{"compound": "NbWGe2Si2", "space_group": "P4mm", "system": "neutral Nb vacancy, 24-atom cell, from the pure elements", "method": "r²SCAN+D3(BJ)", "formation energy [eV]": 4.49}
{"compound": "Fe₂Ba₃O₅Te", "space_group": "P4/mmm, tetragonal", "system": "Baᵢ× defect, relative to the pure elements, supercell of 33 atoms", "method": "r²SCAN+rVV10", "remark": "not the ground state; doubtful: it includes the strain energy of another functional's geometry", "formation energy [eV]": 2.59}
{"compound": "ZnCd₂MgO₄", "space_group": "P2/m, monoclinic", "system": "V(O)× defect (next to 3 Cd, 1 Mg and 2 Zn), relative to the pure elements, supercell of 32 atoms", "method": "PBEsol", "formation energy [eV]": 3.10}
{"compound": "HfZnGa2", "space_group": "P4/mmm", "system": "neutral Ga vacancy, 32-atom cell, from the pure elements", "method": "r²SCAN", "formation energy [eV]": 1.03}